{"formula": "N on O's site near the interface of monoclinic HfO2(001) on amorphous SiO2", "case": "0.5 Å on the HfO2 (monoclinic) side of interface 2, site bonded to 2 hafnium and 1 silicon atoms", "xc": "HSE06", "remark": "one site in one model; a metastable level; involves a charge at which the stack's own anions bond to each other; this method missed its lab check", "trap energy above the monoclinic HfO2 valence band, +2/0 transition [eV]": 1.00}